Simulation summary

At the r²SCAN shifted to the HSE06 gap level, BaP<sub>2</sub>TeO<sub>8</sub> in C2/m shows an onset of direct absorption at 1 per μm of 4.28 eV, a computed onset above band gap of 0.08 eV, an onset of direct absorption at 10 per μm of 4.29 eV, a direct absorption at 589 nm of 0.00 per μm and an efficiency of an ideal solar cell 0.5 μm thick by direct absorption of 0.0 %.